DFT results

- monoclinic (P21/c) HfO2 with Y on 6.25% of the cation sites and Ta on 6.25% of the cation sites, stress-free, one quasi-random Hf28Y2Ta2O64 cell: hybrid DFT (HSE06) mean static permittivity (at fixed strain) 17.6, lowest principal static permittivity (at fixed strain) 14.7, middle principal static permittivity (at fixed strain) 18.2, highest principal static permittivity (at fixed strain) 19.9
- α-quartz SiO2 (P3221), interstitial Ag, charge 0, spin 1/2, about C2 symmetry, nucleus: O with 2 Si at 1.62 to 1.63 Å, 2.96 Å from the atom with the most spin, mean of 2 alike: hybrid DFT (HSE06) (remark: this charge is never the stable one) isotropic ¹⁷O hyperfine coupling a -13.1 MHz, axial ¹⁷O hyperfine coupling b (A∥ = a + 2b) -0.79 MHz, quadrupole coupling eQVzz/h of ¹⁷O -5.33 MHz, field-gradient asymmetry η 0.35, net spin on the atom (in its Voronoi cell) 0.012 electrons, net s spin on the atom (in its PAW sphere) 0.001 electrons
- Ga1 In1 O4 Zn1 (P2/m, #10), N-vacancy pair (NO–VO), cation-ordered supercell, global-minimum configuration found per charge state: DD-r²SCAN (remark: its two charges lie on unlike sites or axes; not checked against measurements) transition level above valence band (+1/-1) 3.47 eV, pressure coefficient of the transition level's height above the valence band (+1/-1) -21 meV/GPa, pressure coefficient of the transition level's depth below the conduction band (+1/-1) 44 meV/GPa
- Nb grown pseudomorphically on Al(111): rev-vdW-DF2 (remark: the same calculation in r2SCAN+rVV10 missed its lab check on wetting; the program warned about an electronic state) binding energy per atom of the first monolayer against free atoms (positive if bound) 6.65 eV
- CH2NH adsorbed on Al-terminated γ-TiAl(110): optB88-vdW//rev-vdW-DF2 (remark: the same calculation in rev-vdW-DF2 missed its lab check on binding energies) harmonic free energy of adsorption at 10 Pa (200 °C) -0.27 eV, harmonic free energy of adsorption at 10 Pa (300 °C) 0.01 eV, harmonic free energy of adsorption at 10 Pa (400 °C) 0.28 eV
- SiBr2(CH3)2_ads on molybdenum (110): rev-vdW-DF2 shortest bond from adsorbate Br to surface Mo 2.79 Å, longest C-Si bond length within the adsorbate 1.86 Å, Si-Br bond length within the adsorbate 2.29 Å
- m-ZrO2 (011) slab in vacuum (P21/c, 8 cation layers), double-sided HCl adsorption, 1 per side per 38 Å² cell: r²SCAN+rVV10 (remark: not checked against measurements) mean bond length of Cl bound to 1 cation (at the surface) 2.41 Å, mean Bader charge of Cl bound to 1 cation (at the surface) -0.68 e, mean bond length of O bound to 3 cations (at the surface) 2.11 Å, mean Bader charge of O bound to 3 cations (at the surface) -1.31 e, mean bond length of OH bound to 2 cations (at the surface) 2.19 Å, mean Bader charge of OH bound to 2 cations (at the surface) -0.68 e
- Ge + Ba system (two neutral atoms in free space), head-on approach along the lowest potential curve found, at the stated c.m. energy: scalar-relativistic CCSD(T) (remark: not checked against measurements) distance of closest approach (at 1000 eV) 0.669 Å, distance of closest approach (at 3000 eV) 0.4719 Å
- TiO2:La,H (rutile, 2 La_Ti + 2 H_i in 8 f.u.), lowest-energy ordering found, stress-free lattice, symmetry P1, ideal rutile axes chosen so that a ≤ b, single domain, mechanically clamped response at 0 K: DFT-PBEsol (remark: the same calculation in r2SCAN+rVV10 missed its lab check; the rutile cell is probably only metastable; the rutile cell is partly reconstructed; functionals disagree over twofold along one direction; functionals disagree on whether it's polar; the cell is polar, so this may be a frozen ferroelectric's response; undoped rutile TiO2 comes out much too soft) mean static permittivity 34.5, static permittivity along a 31.0, static permittivity along b 36.2, static permittivity along c 36.2
- reaction Ru(CH2CHCHCH2)(CO)3(g) + H2(g) → Ru(s) + 2 C2H4(g) + 3 CO(g): RPBE//rev-vdW-DF2 (remark: this method missed its lab check, putting depositions too far uphill) electronic reaction energy 2.22 eV, reaction free energy with each gas at 1 bar (200 °C) -0.11 eV, reaction free energy with each gas at 1 bar (300 °C) -0.58 eV, reaction free energy with each gas at 1 bar (400 °C) -1.04 eV
- Si (Fd-3m, #227), ordered alloy with As substituting for 1 of 8 Si atoms, charge-neutral Si7As cell with P-43m symmetry, sheared on the (111) plane in the [11-2] direction, remaining stresses relaxed to zero: DFT (r2SCAN) distance between the Si-Si neighbours that the load stretches most (at 0% shear strain) 2.338 Å, distance between the Si-Si neighbours that the load stretches most (at 1.4% shear strain) 2.340 Å, distance between the Si-Si neighbours that the load stretches most (at 3.5% shear strain) 2.343 Å, distance between the Si-Si neighbours that the load stretches most (at 7% shear strain) 2.350 Å, distance between the Si-Si neighbours that the load stretches most (at 10.5% shear strain) 2.360 Å, distance between the Si-Si neighbours that the load stretches most (at 14% shear strain) 2.369 Å
- initially clean monoclinic HfO2(-111) with 0.8 O per nm² each replaced by 2 F, reaction O(surface) + F2(g) → 2 F(surface) + 1/2 O2(g), periodic surface cell, 1.31 nm² in area: r²SCAN+rVV10 (remark: not checked against measurements) mean reaction energy (from zero up to this coverage) -5.84 eV
- oxygen-deficient antipolar Pbca ZrO2 with cation fractions of 6.25% La and 3.12% Ti compensated by vacancies at 1.56% of the oxygen positions, fully relaxed, single Zr29La2TiO63 SQS: DFT (r2SCAN) (remark: not checked against measurements) energy relative to the polar Pca21 phase -5.2 meV per formula unit
- clean (0001)-oriented α-Al2O3 surface, C atom (bonded to H, N and C; C-N 1.35 Å, C-C 1.40 Å) of intact adsorbed pyrrole, θ = 0.73 nm⁻²: r²SCAN+rVV10 bond length C-H 1.08 Å, height above the adsorbate-free surface's top heavy atom 2.4 Å
- Cu2 Se2 Tl1 (I4/mmm, #139), cell and coordinates from the r²SCAN meta-GGA: HSE06 + Boltzmann transport with a constant relaxation time (remark: the same calculation in r2SCAN missed its lab check on Hall coefficients for a constant mean free path; so anisotropic that a polycrystal's value can lie far from the mean) ordinary weak-field Hall coefficient at 295 K (negative if electron-like) (field along a) 1.02 ×10⁻¹⁰ m³/C, ordinary weak-field Hall coefficient at 295 K (negative if electron-like) (field along c) 1.93 ×10⁻¹⁰ m³/C, ordinary weak-field Hall coefficient at 295 K (negative if electron-like) (averaged over directions) 1.32 ×10⁻¹⁰ m³/C
- Rh(CH3C(O)CC(CH3)O) adsorbed on Al/Rh-terminated RhAl(110): optB88-vdW//rev-vdW-DF2 (remark: the same calculation in rev-vdW-DF2 missed its lab check) formation energy (against Rh(s), CH4(g), H2O(g) and H2(g)) 5.02 eV
- otherwise unpassivated Al0.5Ga0.5N(10-10) surface, reaction NH3(g) + CH3* → NH2* + CH4(g) (exchange with a surface group; the molecule's H atom bonds to the surface group's C atom, and the rest of the molecule stays on the surface) at a surface Ga atom, co-adsorbed H on an adjacent N, slab supercell with 1.27 nm² surface area per side: rev-vdW-DF2//r²SCAN+rVV10 (remark: not checked against measurements; a higher saddle may lie on the way; one random arrangement of the alloy; the barrier may be largely the molecule's release from another site; the saddle covers only a later part of the step) activation barrier (from the adsorbed state) 1.41 eV, transition-state energy (relative to the separated reactants) -0.05 eV, reverse barrier (from the adsorbed products) 0.58 eV
- Si-doped wurtzite Al0.75Sc0.25N with Si on 6.25% of cation sites and charge-compensating vacancies on 2.08% of cation sites, film orientation (0001), -1% biaxial strain, single quasi-random Al32Sc12Si3N48 supercell, mono-domain: DFT (r2SCAN) (remark: not checked against measurements) piezoelectric constant e33 1.87 C/m², piezoelectric constant e31 -0.61 C/m², piezoelectric constant e15 -0.34 C/m², piezoelectric constant e31,f of a clamped film -1.44 C/m²
- Al1 Ir1 (Pm-3m, #221), randomly distributed Ir vacancies, c = 6.1/100 per lattice site, or 12% relative to Ir sites only: r²SCAN on PBEsol geometries rough share of the projected density of states at the Fermi level (on Ir) 92 %, rough share of the projected density of states at the Fermi level (on Al) 8 %
- Ni3Sn (Pmmn), with the a axis shorter than b: DFT (r2SCAN) (remark: not checked against measurements) ballistic conductance per area (across the (111) plane) 0.750 ×10¹⁵ S/m², ballistic conductance per area (mean over all planes) 0.738 ×10¹⁵ S/m²
- beta-Si3N4, C interstitial defect (C_i), total spin moment of 0 μB in the +4 charge state and 1 μB in the +3 charge state: hybrid DFT (HSE06) (remark: an unsure charge correction; such values missed their lab check) relaxation energy (charge +4, from the geometry of charge +3) 1.44 eV, Huang Rhys factor (charge +4, from the geometry of charge +3) 18, effective phonon energy (charge +4, along the +4/+3 configuration coordinate) 75 meV, relaxation energy (charge +3, from the geometry of charge +4) 1.21 eV, Huang Rhys factor (charge +3, from the geometry of charge +4) 16, effective phonon energy (charge +3, along the +4/+3 configuration coordinate) 72 meV
- gaseous WCl5(OiPr): PBE0-D3(BJ) shortest W-Cl distance (centre to ligand) 2.296 Å, longest W-Cl distance (centre to ligand) 2.327 Å, W-O distance (centre to ligand) 1.801 Å, intrinsic atomic orbital charge on the central W 1.48 e, Bader charge on the central W 2.74 e
- rutile GeO2 (P42/mnm, #136), Al-on-Ge substitution (AlGe), charge 0, spin 1/2, about Cs symmetry, nucleus: Ge with 6 O at 1.83 to 1.98 Å, 1.98 Å from the atom with the most spin: r²SCAN on HSE06 geometries quadrupole coupling eQVzz/h of ⁷³Ge 18.3 MHz, net spin on the atom (in its Voronoi cell) -0.007 electrons
- gaseous Rh(SiH3)(CO)2, name: dicarbonyl(silyl)rhodium: ωB97M-V//ωB97X-D3(BJ) change in the cation's energy on relaxing from the neutral's geometry -0.31 eV, change in the anion's energy on relaxing from the neutral's geometry -0.24 eV